Computed values

Task: estimate the r²SCAN+rVV10 result for interstitial Cl in MgZnSe2 (P-4m2) (an ordered alloy).
Answer: Bader charge of the Cl atom (defect charge -1) -0.86 e